Calculated properties

## amorphous In-Ga mixed oxide with a molar In-to-Ga ratio of 1:1, O atom (bonded to 1 In and 2 Ga; 3.12 Å from the defect) at an O vacancy with one H 2.4 Å away (charge -1; as H on metal; the missing O was bonded to 1 In and 2 Ga; the metals nearest to the vacant site are Ga at 1.3 Å, In at 1.9 Å, Ga at 2.2 Å, Ga at 3.6 Å and In at 3.6 Å)
HSE06 on r²SCAN geometries results
remark: such values missed their lab check; a learned potential made the glass; metals trap two of the electrons, and in HSE06 such forms are almost never as stable as charge +1
¹⁷O NMR quadrupolar coupling parameter C_Q: 5.55 MHz

## reaction 7/2 [Al(N(CH3)2)3]2(g) + [NiCl2]2(g) → Ni2Al3(s) + 4 Al(N(CH3)2)2Cl(g) + 13 CH3NCH2(g) + 13/2 H2(g)
r²SCAN+rVV10//rev-vdW-DF2 results
remark: this method missed its lab check, putting depositions too far uphill
electronic contribution to the reaction energy: 19.09 eV
reaction free energy at 200 °C with each gas at 1 bar: 2.23 eV
reaction free energy at 300 °C with each gas at 1 bar: -0.76 eV
reaction free energy at 400 °C with each gas at 1 bar: -3.75 eV

## bare Co(0001) slab, surface Co atom (bonded to 9 Co, and to Cl of the adsorbate; level with the adsorbate-free surface's top heavy atom; one of 3 alike) beside the adsorbed product of the step SiCl4 → SiCl3* + Cl*, surface coverage 1.19 nm⁻²
RPBE ΔSCF on r²SCAN+rVV10 geometries results
remark: its lab check passed, but had no case like this; its calibration, in a metal, may not carry over; the product may have lower forms; about the mean of a spin-split line
Co 2p3/2 core-level binding energy relative to EF (calibrated against one experimental peak): 778.06 eV

## ZB GaAs, H-vacancy pair (H_i–V_Ga), lowest-energy configuration for each charge state
DD-r²SCAN results
ΔV_rel (q = -2, EF = EV): -7.6 Å³
relaxation volume ΔV_rel of the -2 charge state, Fermi energy at the conduction band edge: -43.9 Å³
slope of defect formation energy vs. (001) biaxial tensile strain, charge state -2, Fermi level at VBM: 41 meV/%
strain sensitivity of the defect formation energy under [110] uniaxial tensile stress, signed minimum over orientations (q = -2, Fermi level at VBM): 13 meV/%
max. dE_f/dε over orientations (uniaxial stress ∥ [110], tensile ε > 0, q = -2, EF = E_VBM): 27 meV/%

## amorphous In-Zn oxide (In:Zn = 1:2), O atom (bonded to 1 In and 3 Zn; 3.76 Å from the defect) at an O vacancy (charge 0; the missing O was bonded to 1 In and 3 Zn; nearest metals Zn at 1.7 Å, Zn at 1.8 Å, In at 2.2 Å, Zn at 2.7 Å and In at 3.0 Å)
LAK on r²SCAN geometries results
remark: such values missed their lab check; a learned potential made the glass; it may ionize in a larger cell; includes a lasting rearrangement of the glass
¹⁷O NMR quadrupolar coupling parameter C_Q: -1.43 MHz

## OH⁻-mediated Si–O bond scission in the SiO2 model cluster SiF3-OSiH3 in water, with 2 extra explicit water molecules and 1 M etchant, via an associative route
ωB97M-V/C-PCM//B3LYP-D4 results
remark: this method missed its lab check; no saddle was found, so a constrained structure stands in for it
ΔG‡(TS1) vs. separated reactants (Si–O formation + H transfer, 25 °C): 33.0 kJ/mol

## HfSiO4 (I41/amd), Mn-on-Hf substitution (MnHf), charge +2, spin 5/2, about Cs symmetry, nucleus: Mn with 6 O at 1.85 to 2.07 Å, part of the defect and with the most spin
DD-PBE0 on HSE06 geometries results
net spin within the atom's Voronoi cell: 3.044 electrons

## CaF2 (Fm-3m), Co interstitial defect (Co_i)
HSE06 results
remark: a lower state may be missing; less sure for a partly filled d or f shell; the carriers may be the host's own; a charge may not be stable; the host's gap may be too narrow; this method missed its lab check
ε(3+/2+) − Ev: 0.54 eV
Ec − ε(3+/2+): 8.90 eV

## hydrogenated amorphous silicon, with 10% H (modelled as H12Si108), reaction Si-Si + H2S → Si-SH + H-Si of one molecule with one Si-Si bond, at one 2.41 Å bond picked as typical, with the attacked Si bonded to 4 Si, and the leaving Si to 4 Si at angles of 90°, 107° and 118° to the bond
r²SCAN on r²SCAN+rVV10 geometries results
remark: not checked against measurements; a learned potential made the glass; some cells of the glass have a lower form
relative energy ΔE of the reactant complex (free gas + empty glass = 0): 0.73 eV

## amorphous In-Zn mixed oxide with a molar In-to-Zn ratio of 1:1, Zn atom (bonded to 4 O; 3.50 Å from the defect) at interstitial H (charge -1; as H on metal; nearest metals In at 1.8 Å, Zn at 2.6 Å, In at 3.1 Å, Zn at 3.1 Å and Zn at 3.1 Å)
r2SCAN results
remark: such values missed their lab check; a learned potential made the glass; usually not the lowest form at this charge
⁶⁷Zn quadrupolar coupling constant C_Q: -19.2 MHz
EFG asymmetry parameter η: 0.80

## Ti(CH3CH(CH3)O)4/SiH3N(CH3)2 thermal ALD of Ti5Si3 on Si/Ti-terminated Ti5Si3(0001), doses: 10 Pa for 2 s then 100 Pa for 10 s, with 5 s purges
a mean-field microkinetic model on RPBE//rev-vdW-DF2 (worse than guessing on published processes) results
remark: this model missed its lab check; the model has no sink for the precursor's carbon, so any that stays limits growth; no growth of Ti5Si3, with solid Si3N4 favoured; that may be false, as this functional puts deposition too far uphill
net GPC (Si, 400 °C): 0.00 atoms/nm²
net GPC (Ti, 400 °C): 0.00 atoms/nm²

## reaction Ti(N(CH3)2)2Cl2* → Ti(CH3NCH2)(N(CH3)2)Cl2* + H* on Si/Ti-terminated C54-TiSi2(131) (axes a < b < c)
harmonic transition-state theory on optB88-vdW//rev-vdW-DF2 results
remark: the same calculation in rev-vdW-DF2 missed its lab check on barriers; the barrier may be too low, as DFT didn't follow the whole path; it probably has a faster way to split
decadic logarithm of the forward rate coefficient in s⁻¹ at 200 °C: 4.6
decadic logarithm of the forward rate coefficient in s⁻¹ at 300 °C: 6.2
decadic logarithm of the forward rate coefficient in s⁻¹ at 400 °C: 7.4
log10 of the reverse rate constant in s⁻¹ at 300 °C, per site at unit coverages: 4.4
common logarithm of the reaction probability per molecule striking the surface from the gas at 300 °C: 0.0

## clean (0001) face of Al2O3 in the alpha phase, Cl atom (in BCl2; bonded to B, and to Al of the surface) of the adsorbed product of the step BCl3 → BCl2* + Cl*, surface coverage 0.73 nm⁻²
r²SCAN ΔSCF on r²SCAN+rVV10 geometries results
remark: not checked against measurements; the product may have lower forms
Cl 2p3/2 XPS chemical shift referenced to the Cl atom bonded to B in the free BCl3 molecule: 0.13 eV
Cl 2p3/2 CLS in the initial-state approximation, relative to Cl bonded to B in isolated BCl3 molecules: 1.27 eV
core-hole screening part of the Cl 2p3/2 CLS relative to Cl bonded to B in an isolated BCl3 molecule: -1.14 eV

## m-Hf0.5Zr0.5O2 (space group P21/c) with substitutional Gd at 12.5% of cation sites and F at 6.25% of anion sites, stress-free, Hf14Zr14Gd4O60F4 SQS supercell, one configuration
r²SCAN+rVV10 results
remark: not checked against measurements; 4f levels left out
calculated electronic band gap (counting any defect levels): 4.44 eV

## fluorinated monoclinic HfO2(-111), with 18.3 F per nm², N atom (bonded to H, N and C) of intact adsorbed benzotriazole, coverage 0.76 per nm²
HSE06 ΔSCF on r²SCAN+rVV10 geometries results
remark: its lab check passed, but had no case like this; the surface is metastable, as it has a lower form; a bond of the surface opens
N 1s core ionization energy (relative to the vacuum level of the surface with no adsorbate, calibrated using one experimental peak): 408.59 eV

## wz-CdS (P6_3mc) with I substituting on 6.25% of the S sites, 1.2×10²¹ cm⁻³, periodic impurity array (q = 0), undoped r2SCAN+rVV10 latt. params., w/o SOC
TASK on r²SCAN geometries results
remark: the same calculation in HSE06 missed its lab check
absorption-edge blueshift of the pristine host in the rigid-band approximation (RBA) at equivalent electron doping: 1.312 eV
optical mass for the same number of electrons added to the frozen bands of the undoped host: 0.530 m_e
unscreened plasma energy Ep for an equal density of conduction electrons in the frozen band structure of the undoped crystal: 1.80 eV

## β-Si3N4 (P63/m), Ge on Si's site next to Mg on Si's site, charge -1, spin 1/2, about Cs symmetry, nucleus: Ge with 4 N at 1.81 to 1.82 Å, part of the defect, 1.82 Å from the atom with the most spin
HSE06 results
remark: the isotropic part lacks core polarization
a_iso(⁷³Ge): 15.4 MHz
⁷³Ge anisotropic hf coupling A_aniso (A∥ = A_iso + 2A_aniso): 0.52 MHz

## polar orthorhombic Hf0.75Zr0.25O2 (space group 29) with a cation-site Si fraction of 3.12%, zero stress, single Hf23Zr8SiO64 SQS, single domain, axis 1 ∥ long axis, axis 3 ∥ P (fluorite reference)
PBEsol results
remark: not checked against measurements
e33 piezoelectric coefficient: -1.53 C/m²
e31 piezoelectric coefficient: -1.97 C/m²
e32 piezoelectric coefficient: -1.54 C/m²
e15 piezoelectric coefficient: -0.41 C/m²
e24 piezoelectric coefficient: 0.82 C/m²

## (101) surface of α-cristobalite SiO2 with a single-silanol density of 4.9 nm⁻², C atom (in a molecule with no bond to the surface; bonded to N and 3 C; one of 2 alike) of intact adsorbed W(NtBu)2(NMe2)2, surface coverage 0.61 nm⁻²
HSE06 ΔSCF on r²SCAN+rVV10 geometries results
remark: its lab check passed, but had no case like this
C 1s core ionization energy (relative to the vacuum level of the surface with no adsorbate, calibrated using one experimental peak): 291.37 eV

## Ti substituting for Sc at the coincidence interface of Al3Sc(111) with N-terminated wurtzite AlN(000-1), Γ = 1/1.16 atoms/nm², 4:13 interface supercell, twisted by 13.9°, AlN lattice strained 3.2% and 3.2%
r2SCAN results
remark: not checked against measurements; an idealized interface, with no sites tried inside the AlN
lowest segregation energy, referenced to a substitutional site in bulk Al3Sc (negative values favour segregation): 0.06 eV

## amorphous In-Ga-Zn oxide (In:Ga:Zn = 2:1:2), Zn atom (bonded to 5 O at 1.93 to 2.14 Å), defect-free, quenched sample 5
r²SCAN with semicore states results
remark: such values missed their lab check; a learned potential made the glass
⁶⁷Zn quadrupolar coupling constant C_Q: -12.2 MHz

## bare Ni(111), ordered monolayer of the carboxylic acid C7H5F9O2 (R-COOH → RCOO* + ½ H2, R = 1H,1H,2H,2H-perfluorohexyl), 2.4 molecules per nm², 1 per cell
BEEF-vdW on rev-vdW-DF2 geometries results
remark: this kind of calculation missed its lab check; such changes were mostly too negative
work function change upon coating: 0.43 eV

## amorphous Ga-Zn oxide (Ga:Zn = 5:1), O atom (bonded to 2 Ga and 1 Zn; 2.86 Å from the defect) at an O vacancy with two H 2.7 and 4.2 Å away (charge +2; as one H on metal and a hydroxyl; the missing O was bonded to 3 Ga; the metals nearest to the vacant site are Ga at 2.0 Å, Ga at 2.1 Å, Ga at 2.4 Å, Ga at 2.8 Å and Ga at 3.4 Å)
r2SCAN results
remark: not checked against measurements; a learned potential made the glass; without the cell's charged background, about 0.2 eV higher per unit of positive charge; with the core hole its sign may differ
O 1s BE shift (initial state only) vs. mean O BE of the defect-free film: 0.51 eV
defect-induced initial-state shift in the O 1s binding energy of the same atom: -0.03 eV

## SiH4 surface species on the mixed Co–Si termination of CoSi(100) with cyclopentadienyl (Cp) preadsorbed at an areal density of 1.9 nm⁻², 1.56 nm² surface supercell
r²SCAN+rVV10//rev-vdW-DF2 results
remark: the same calculation in rev-vdW-DF2 missed its lab check on clean surfaces; the slab's lower magnetic state isn't used
adsorption energy E_ads (negative = bound): -1.34 eV